Simulation summary

Calculations on Bi3Sb (space group R-3m) with r²SCAN+D4 yield a net magnetization of 0.00 μ_B/atom.